First-principles data

Q: What does CHGNet 0.3.0 (machine-learned potential) give for the L11 NiCu (112̄0) surface (6.2 Å slab)?
A: The E_surf is 1.62 J/m².